- amorphous InGaZnO4, In atom (bonded to 5 O; 3.05 Å from the defect) at interstitial H (charge +1; as a hydroxyl; nearest metals Ga at 2.5 Å, Zn at 2.5 Å, Zn at 2.7 Å, Ga at 2.8 Å and Ga at 3.0 Å): r2SCAN meta-GGA (remark: not checked against measurements; a learned potential made the glass; includes a lasting rearrangement of the glass; without the cell's charged background, about 0.2 eV higher per unit of positive charge; with the core hole its sign may differ) initial-state In 1s core-level shift (CLS) from the mean In binding energy in the defect-free film -0.13 eV, initial-state indium 1s core-electron binding energy minus that of the same atom without the defect 0.02 eV